Simulation summary

Within vdW-DF2, AlCl3 on clean TaC(100) (adsorbed as the whole molecule, 0.78 per square nanometre) is found to have a shortest bond from adsorbate Al to surface C of 2.00 Å.
AlCl3 on Si(111) terminated by one CH3 group per surface Si atom (adsorbed as the whole molecule, 0.87 per square nanometre) was studied in r²SCAN+rVV10, where its shortest bond from adsorbate Al to surface C equals 2.44 Å and its largest Al-Cl bond length change, adsorbed minus free molecule equals 0.028 Å.